- PbSbO₂Cl in Cmcm: r2SCAN+rVV10 shear modulus G 29 GPa, E-modulus 75 GPa
- Zn₃Ni in Fm3̄m: r2SCAN volume per atom 12.6 Å³ per atom